Calculated properties

## orthorhombic CuCdCa2O4 (space group Cmmm, #65)
SevenNet-l3i5 (machine-learned potential) results
average volume per atom: 13.4 A^3/atom